The reaction N-Ta(NMe2)4* + NH3 + NH3 → N-Ta(NH2)(NMe2)3* + HNMe2 + NH3 (co-reactant's ligand exchange; following N-H* + Ta(NMe2)5 → N-Ta(NMe2)4* + HNMe2; the grafted Ta is bonded to one NH of the surface) on β-Si3N4(0001) slab with 6.0 NH2 and 6.0 NH surface sites per nm² (A_cell = 1.50 nm²) was studied in HSE06-D3(BJ)//r2SCAN+rVV10, where its calculated band gap of the thin slab before the reaction step (surface states included) equals 4.13 eV, its highest occupied orbital energy E_HOMO of the unreacted slab (vacuum level at zero) equals -4.94 eV, its energy of the slab's lowest unoccupied state relative to the vacuum level before reaction equals -0.81 eV, its calculated E_LUMO − E_HOMO of the thin slab after the step (surface states counted, any volatile product removed) equals 4.17 eV, its ε_HOMO of the product slab relative to the vacuum level after removal of any volatile product equals -5.05 eV and its post-reaction slab LUMO (vs. vacuum, any volatile product removed) equals -0.88 eV.

P migration (outward) at IrSi(011) (Si termination) (b<a<c axes, P at 1.3 atoms per nm², from the minimum-energy site in the 0–2.15 Å depth range to the minimum-energy site at the surface) was studied in BEEF-vdW + harmonic transition-state theory on rescaled rev-vdW-DF2 geometries and vibrations (remark: not checked against measurements; a host atom moved far off its site; metastable, as a structure with a displaced host atom lies over 1 eV lower; a lower route may have been missed; the saddle leads to a state with a displaced host atom), where its base-10 logarithm of the rate constant in s⁻¹ at 200 °C equals 10.6, its base-10 logarithm of the rate constant in s⁻¹ at 300 °C equals 11.0 and its base-10 logarithm of the rate constant in s⁻¹ at 400 °C equals 11.3.

monoclinic ZrO2 of space group P21/c doped with Y (3.12% of cation sites) and Gd (3.12% of cation sites), compensated by vacancies on 1.56% of O sites (relaxed lattice parameters and positions (zero stress), one Zr30YGdO63 SQS, no configurational averaging) was studied in r2SCAN+rVV10, where its monoclinic β angle equals 99.1 deg and its cell volume per cation equals 35.56 Å3.

Within r2SCAN on r2SCAN+rVV10 geometries, an isolated slab with 6 metal-atom layers built from bulk P42/nmc HfO2 in the (101) orientation (indexed on a 3.6 × 3.6 × 5.2 Å cell, with 2 H2O taken up on each face, doped with 1 Si for Hf per 45 Å² cell, dopants in the second cation layer at the face with the lower vacuum level before doping) (remark: the same calculation in r2SCAN+rVV10 missed its lab check) is found to have an E_seg (vs. middle of the slab, negative = favorable) of -0.511 eV per Si.

Within binary-encounter-Bethe (BEB) theory on Hartree-Fock orbitals with an ωB97M-V threshold, gaseous SbHMe2 (name: hydridodimethylantimony) (remark: this method missed its lab check) is found to have a maximum total electron ionization cross section σ_max of 11.1 Å².

An ordered monolayer of C6H6O (R-OH → RO* + H*, R = phenyl, H* on a surface anion) on adsorbate-free anatase TiO2(101) (5.17 molecules/nm², 2 per cell) was studied in r2SCAN+rVV10 on rev-vdW-DF2 geometries (remark: not checked against measurements), where its energy change per molecule on reaction of the gas with the uncoated surface (negative if energy is released) equals -1.22 eV.

the reactant complex of the gas-phase abstraction Co(acac)2 + CH3 → Co(CH3C(O)CHC(CH2)O)(acac) + CH4 (quintet; acac: acetylacetonate) was studied in PW6B95-D3(BJ)//ωB97X-D3(BJ) (remark: not checked against measurements), where its relative enthalpy at 298 K (vs. separated reactants) equals -6.7 kJ mol⁻¹.

An In atom (bonded to 3 C, and to O of the surface) of intact adsorbed InMe3 on hydroxylated MgO(111), with 13.1 bridging OH per nm² (coverage 1.09 per nm²) was studied in PBEsol ΔSCF on r2SCAN+rVV10 geometries (remark: not checked against measurements), where its binding-energy shift ΔE_B of the In 3d5/2 peak from In with 3 C neighbours in trimethylindium vapour equals -3.27 eV.

A Ga atom (in C2H6Ga; bonded to 2 C, and to Br of the surface) of reacted GaMe3 (split into C2H6BrGa (with Br from the slab, with no bond to the surface) and CH3 (on Si)) on Si(100)-(2×1), with one Br on each dimer atom (coverage 0.85 per nm²) was studied in HSE06 ΔSCF on r2SCAN+rVV10 geometries (remark: its lab check passed, but had no case like this; its calibration, in a metal, may not carry over; other products may be lower), where its binding energy E_b of the gallium 2p3/2 level with respect to the vacuum level of the surface without adsorbates (calibrated to one measured line) equals 1123.06 eV.

Within harmonic transition-state theory on RPBE//rev-vdW-DF2, the reaction Co(acac)3* + H* → Co(acac)2* + Hacac* on Co/Si-terminated CoSi2(110) (Hacac: acetylacetone (enol), acac: acetylacetonate) (remark: only an estimate, as no saddle converged) is found to have a log10 of the forward rate constant in s⁻¹ at 200 °C, per site at unit coverages of 5.9, a log10 of the forward rate constant in s⁻¹ at 300 °C, per site at unit coverages of 7.3, a log10 of the forward rate constant in s⁻¹ at 400 °C, per site at unit coverages of 8.3 and a log10 of the reverse rate constant in s⁻¹ at 300 °C, per site at unit coverages of -3.8.

A surface O atom (bonded to Si, and to W of the adsorbate; 0.1 Å above the adsorbate-free surface's top heavy atom) beside the adsorbed product of the step O-WF5* + AlMe3 → O-WMeF4* + AlMe2F (earlier: WF6 binds at O-H and loses F as HF) on (101) surface of α-cristobalite SiO2 with a single-silanol density of 4.9 nm⁻² (at a coverage of 0.61/nm²) was studied in r2SCAN+rVV10 (remark: the product may have lower forms), where its oxygen–silicon bond length equals 1.65 Å and its r(O_surf–W_ads) equals 1.83 Å.

Within rev-vdW-DF2, Pt substituting for one Mo atom at a depth of 1.7 Å in Si-terminated hexagonal MoSi2(10-11) is found to have a signed vertical distance of Pt above the clean slab's top atoms of -1.92 Å, a displacement Δr of Pt from its nominal lattice site of 0.26 Å, a nearest-neighbor Pt–Si distance of 2.48 Å, a net charge on platinum (Bader partitioning) of -1.20 e and a maximum relaxation distance of any host atom of 0.34 Å.

N_O near the Al2O3/Al0.25Ga0.75N(0001) interface (4.7 Å from the Ga-face Al0.25Ga0.75N (0001) interface (interface 1) into the amorphous Al2O3, bonded to 3 Al) was studied in DFT-HSE06 (remark: one site in one model; a metastable level; includes a wider rearrangement of the stack; this method missed its lab check), where its ε(+2/+1) − E_VBM, Al0.25Ga0.75N equals 1.44 eV, its thermodynamic transition level (+2/+1), energy below the conduction band edge of Al0.25Ga0.75N equals 2.27 eV, its +2/+1 trap level above the valence band edge of amorphous Al2O3 equals 2.04 eV, its separation between the amorphous Al2O3 conduction-band edge and the +2/+1 trap level, E_C − E_t equals 3.39 eV, its ε(+1/0) − E_VBM, Al0.25Ga0.75N equals 0.72 eV and its thermodynamic transition level (+1/0), energy below the conduction band edge of Al0.25Ga0.75N equals 2.99 eV.

perovskite-type SrZrO3 co-doped on the O sublattice with 1 N and 1 F per 8 formula units (stress-free P1 cell, most stable ordering found, pseudocubic frame with a ≤ b ≤ c, single-domain state at 0 K, strain held fixed) was studied in DFT-PBEsol (remark: the same calculation in r2SCAN+rVV10 missed its lab check; the cell is polar, so this may be a frozen ferroelectric's response), where its average static dielectric constant equals 35.6, its static relative permittivity along the a axis equals 36.5, its static dielectric constant along b equals 34.1 and its c-axis static dielectric constant equals 36.1.

Within LC-ωPBE-D3(BJ)/SMD//B3LYP-D4, the aqueous cleavage of the Si-H bond of Si(OSiH3)3-H (a cluster model of silicon's native oxide) by water (helped by ethylenediamine) (1 M etchant, 3 more waters treated explicitly, associative channel) (remark: this method missed its lab check) is found to have a free energy of TS1 (Si–O formation with H transfer) relative to the isolated reactants at 25 °C of 56.9 kJ mol⁻¹ and a Gibbs free energy change for forming the intermediate adduct from the separated reactants at 25 °C of 22.8 kJ mol⁻¹.

Within TASK, an As dangling bond (backed by one As, one Ga and one In) with added Cl near the interface of Al2O3 on As-terminated In0.5Ga0.5As(001) (in the In0.5Ga0.5As layer, 1.3 Å from its lower arsenic-terminated (001) boundary with Al2O3 (interface 2)) (remark: one site in one model; shallow levels aren't counted; a lower structure may be missing; the passivant also bonds to other atoms; the passivant doesn't stay bonded at the defect; the defect moves or rebonds away from this site; a nearby site is lower; a lower state of another sort isn't counted) is found to have a stable charge state at the VBM of In0.5Ga0.5As of 0.00 e and an equilibrium charge state with E_F at the conduction band edge of In0.5Ga0.5As of -2 e.

Within r2SCAN ΔSCF, an In atom (with a share of the trapped electrons; neighbours O at 2.15, 2.17 and 2.26 Å; nearest metal Zn at 2.52 Å; 2.68 Å from the defect) at interstitial H (charge -1; as a hydroxyl; nearest metals In at 2.4 Å, In at 2.7 Å, In at 2.7 Å, In at 3.0 Å and Ga at 3.2 Å) in non-crystalline In–Ga–Zn oxide with [In]:[Ga]:[Zn] = 3:1:1 (remark: not checked against measurements; a learned potential made the glass; the structure isn't a minimum in HSE06; it may ionize in a larger cell; metals trap two of the electrons, and in HSE06 such forms are almost never as stable as charge +1; without the cell's charged background, about 0.2 eV higher per unit of positive charge) is found to have a XPS chemical shift ΔE_b of the In 3d level relative to its mean in the defect-free film of -0.31 eV.

HCOOH* dissociation to HCOO* + H* on Br/Mo(321) with 6.3 Br atoms/nm² (slab cell with a surface area of 1.11 nm²) was studied in harmonic transition-state theory on r2SCAN+rVV10//rev-vdW-DF2 (remark: the same calculation in rev-vdW-DF2 missed its lab check on clean surfaces' barriers), where its log₁₀ of the forward rate constant k_f (s⁻¹) at 200 °C equals 10.4, its log₁₀ of the forward rate constant k_f (s⁻¹) at 300 °C equals 11.0, its log₁₀ of the forward rate constant k_f (s⁻¹) at 400 °C equals 11.4 and its log10 of the reverse rate constant in s⁻¹ at 300 °C, per site at unit coverages equals 0.9.

Si on In's site next to interstitial H in zinc-blende InP (F-43m) (charge +1, spin 1/2, about C3v symmetry, nucleus: In with 4 P at 2.54 to 2.59 Å, 6.86 Å from the atom with the most spin, mean of 3 alike) was studied in r2SCAN on HSE06 geometries (remark: this charge is never the stable one), where its Voronoi atomic spin population ρ equals 0.017 electrons.

Within DFT-r2SCAN, cleavage through a sheet of S on Cu sites in the (111) plane of Cu (Fm-3m) (18.09 S per nm² or 1 per primitive cell of the plane, neutral cell, cut between atomic planes 2.06 Å apart) (remark: this method missed its lab check) is found to have a segregation energy per S atom from the bulk to the relaxed fracture surface (negative for an embrittler) of -0.76 eV and a relative change in relaxed work of separation with respect to the pure crystal of -70.5 %.

Within rev-vdW-DF2, the reaction SiH3N(CH3)2* → SiH2N(CH3)2* + H* on Si-terminated PtSi(011) (axes b < a < c) precovered with 3.8 CH2CHCH2 per nm² (1.58 nm² cell) (remark: this method missed its lab check on clean surfaces' barriers) is found to have an activation barrier relative to the adsorbed reactant of 0.40 eV.

Within HSE06 on r2SCAN geometries, Ni_i at the Ga core of the perfect 60° dislocation in GaP (F-43m) (Burgers vector 1/2⟨110⟩, line along ⟨110⟩, glide plane (111), core structure: glide set, with a 5/7 ring and a single period, one defect per 15.4 Å of line) (remark: not checked against measurements) is found to have a most stable charge state at the dislocation core with the Fermi level at mid-gap of 0.00 e, a most stable charge state in the bulk with the Fermi level at mid-gap of 0.00 e, a charge transition level ε(0/-1) at the dislocation core, relative to the bulk VBM of 1.21 eV and an ε(+1/0) − E_VBM in the bulk of 0.70 eV.

Within r2SCAN ΔSCF on r2SCAN+rVV10 geometries, a C atom (bonded to H, 2 C and Ru, and to W of the surface) of intact adsorbed Ru(EtCp)2 on clean W(110) (at a coverage of 0.88/nm²) (remark: not checked against measurements; partly dissociated, with a bond stretched by over 18%) is found to have a carbon 1s core-electron binding energy plus the adsorbate-free surface's work function, relative to C bonded to H, 2 C and Ru in gas-phase bis(ethylcyclopentadienyl)ruthenium(II) (1.43, 1.43 and 2.18 Å from its heavy neighbours) of -0.67 eV, an initial-state part of the C 1s shift (relative to C bonded to H, 2 C and Ru in gaseous Ru(EtCp)2, 1.43, 1.43 and 2.18 Å from its heavy neighbours, after adding the adsorbate-free surface's work function) of 1.75 eV and a final-state (screening) part of the C 1s shift (relative to C bonded to H, 2 C and Ru in gaseous Ru(EtCp)2, 1.43, 1.43 and 2.18 Å from its heavy neighbours, after adding the adsorbate-free surface's work function) of -2.42 eV.

Si–N bond cleavage by aqueous OH⁻ in the silicon nitride cluster model SiF3-NHSiH3 (microsolvated with 1 extra H2O, 1 mol·L⁻¹ etchant, associative (via adduct)) was studied in PBE0-D3(BJ)/SMD//B3LYP-D4 (remark: this method missed its lab check; with so few waters the separated reactants lie too high, so the etchant seems too reactive), where its reactant-complex free energy at 25 °C, referenced to the free reactants equals -28.4 kJ mol⁻¹, its relative Gibbs free energy of TS1 (Si-O bond forming and 2 H transfers, 25 °C, separated reactants set to zero) equals 16.0 kJ mol⁻¹, its Gibbs free energy change for forming the intermediate adduct from the separated reactants at 25 °C equals -98.8 kJ mol⁻¹, its G(TS2) − ΣG(isolated reactants) for Si–N bond breaking with 2 H transfers at 25 °C equals -35.4 kJ mol⁻¹ and its relative free energy of the product complex (PC) at 25 °C, with the sum of the isolated reactants set to zero equals -113.5 kJ mol⁻¹.

Ti in solid solution in ZrB2 (P6/mmm) (chemical-potential range limited by precipitation of the pure elements or by vacancies forming spontaneously, without other compounds as competing phases) was studied in RPBE on r2SCAN geometries (remark: not checked against measurements; may not be converged with the cell's size; this route is in doubt), where its Q_int (equilibrium, Zr-rich, from the most stable site) equals 11.38 eV and its Q_int (equilibrium, B-rich, from the most stable site) equals 14.37 eV.

Within DFT-HSE06, Al_Si-V_O in ZrSiO4 (I41/amd) (charge 0, spin 1/2, about Cs symmetry, nucleus: O with 1 Al at 1.72 Å and 2 Zr at 2.05 to 2.22 Å, 1.72 Å from the atom with the most spin, mean of 2 alike) is found to have an a_iso(¹⁷O) of -13.7 MHz, a ¹⁷O dipolar hyperfine coupling T (A∥ = a_iso + 2T) of -3.53 MHz, an e²qQ/h for ¹⁷O of 1.56 MHz, a η of 0.14, a Voronoi atomic spin population ρ of 0.022 electrons and a PAW-sphere s spin population of the atom of 0.002 electrons.

An O atom (bonded to 1 Ga and 3 Zn at 1.85 to 2.20 Å) in non-crystalline In–Ga–Zn oxide with [In]:[Ga]:[Zn] = 3:2:1 (no defects, quench #6) was studied in r2SCAN with semicore states (remark: such values missed their lab check; a learned potential made the glass; the sign means little, as η is near 1), where its oxygen-17 quadrupolar coupling C_Q equals -3.20 MHz.

A Ga atom (bonded to 4 O; to 5 O without the defect; 2.33 Å from the defect) at an O vacancy (charge +2; the missing O was bonded to 3 Ga; nearest metals Ga at 2.2 Å, Ga at 2.3 Å, Ga at 2.4 Å, Ga at 2.9 Å and Ga at 3.3 Å) in amorphous Ga-Zn-O with Ga:Zn = 5:1 was studied in HSE06 on r2SCAN geometries (remark: such values missed their lab check; a learned potential made the glass), where its gallium-71 quadrupolar coupling C_Q equals 12.8 MHz.

Within r2SCAN+rVV10, the reaction Al-O + HF → Al-F + H-O of one molecule with one Al-O bond in MgAl2O4 (amorphous) (FS, typical 1.77 Å Al–O bond with attacked Al (4 O) and leaving O (1 Al, 3 Mg, angles to the bond 104°, 115°, 128°)) (remark: a learned potential made the glass; other bonds change too; the molecule falls apart with no barrier; the attacked bond doesn't fully break) is found to have a net Bader charge of the aluminum atom under attack of 2.49 e, a Bader charge on the leaving O atom of -1.49 e, a Bader charge of the fluorine from the molecule of -0.92 e and a Bader effective charge of the H atom that undergoes transfer of 0.62 e.

Chlorine interstitial at an edge dislocation with Burgers vector b = 1/2⟨111⟩ in Ta (Im-3m) (Burgers vector b = 1/2⟨111⟩, ξ = ⟨112⟩, glide on (110), linear defect density of 1 per 8.0 Å) was studied in DFT-PBEsol, where its shortest interatomic distance to Cl at the core equals 2.37 Å, its q_Löwdin(Cl) at the dislocation core equals 0.34 e, its separation between the most favourable binding site and the centre of the dislocation core equals 1.4 Å and its excess Voronoi volume of the lowest-energy site, evaluated in the undecorated dislocation core equals 4.9 %.

An In atom (neighbours O at 2.12, 2.13, 2.13 and 2.15 Å; H at 1.95 Å; nearest metal In at 3.33 Å; 1.95 Å from the defect) at an O vacancy holding one H (charge +1; as H on metal; the missing O was bonded to 4 In; nearest metals In at 2.1 Å, In at 2.1 Å, In at 2.5 Å, In at 2.9 Å and Zn at 3.7 Å) in non-crystalline In–Ga–Zn oxide with [In]:[Ga]:[Zn] = 10:1:1 was studied in LAK on r2SCAN geometries (remark: such values missed their lab check, which had only other elements; a learned potential made the glass), where its ¹¹⁵In quadrupolar coupling constant C_Q equals 239 MHz and its quadrupole asymmetry parameter η equals 0.57.

Within r2SCAN-D4//ωB97X-D3(BJ), the gas-phase protolysis RhCl3 + CH3CH2OH → Rh(CH3CH2O)Cl2 + HCl (remark: the same calculation in ωB97M-V missed its lab check on transition metals' reaction enthalpies; a ground state's spin is unsure) is found to have a H(products) − H(reactants) at 298 K of -5.7 kJ mol⁻¹.